a Si dangling bond (backed by two Si and one O) near the interface of HfO2/SiO2 on Si(001) (0.6 Å into the Si from interface 1, the upper (001) face of Si against SiO2, total charge 0, reaction: Si-H + HF → Si-F + H2) was studied in HSE (remark: one path at one site in one model; not checked against measurements), where its energy of the reaction's starting structure, taking the isolated uncharged passivated site plus HF in vacuum as zero equals 0.64 eV, its energy of the transition state with respect to a lone neutral passivated site and a free HF molecule equals 1.43 eV, its energy of the final configuration relative to an isolated uncharged passivated centre and one HF molecule in vacuum equals -1.24 eV and its reaction energy from isolated reactants to isolated products equals -1.03 eV.